Computed values

Ge1 Nb5 in Cmmm, no. 65, (010) surface, 6.8 Å thick by vdW-DF → electronic density of states near the Fermi level (within about 0.2 eV) 1.139 states/eV per atom
Ag1 Au3 Sr2 in Fmmm, no. 69 by PET-OMat-S (machine-learned potential) → formation enthalpy -0.65 eV/atom
BN in P-6m2, Au substituting for B (site 1 of 2), 5.56% Au by vdW-DF2 → M_tot per cell 2 μ_B, maximum spin magnetic moment on a single atom 0.351 μ_B
Ge3 Ti5 in Fmmm, no. 69, neutral vacancy on the germanium sublattice (9-fold site), supercell of 32 atoms, under titanium-rich conditions by LDA (remark: doubtful: it includes the strain energy of another functional's geometry) → E_f 1.57 eV
Al1 Ga1 Se2, selenium-site bismuth (next to 3 Ga) in a sheet, 25% Bi-doped by r2SCAN (remark: doubtful) → vacuum work function 5.12 eV
N4 Nb1 Ti4 in I4/m, no. 87, neutral vacancy on the niobium sublattice, calculated in a cell of 36 atoms by HSE06 → electronic density of states near the Fermi level (within about 0.4 eV) 0.298 states/eV per atom
MgSc5Cu4Ni2 in Cm by r2SCAN → theoretical density 5.284 g/cm³, average nearest-neighbor distance ⟨dNN⟩ 2.709 angstrom, length of lattice vector a 14.90 angstrom, lattice constant b 4.517 angstrom, lattice parameter c 6.396 angstrom, lattice parameter β (conventional cell) 115.0 °
Al1 As2 In3 N2 in Cm, no. 8, (010) surface, 5.5 Å thick by r2SCAN → IP 5.10 eV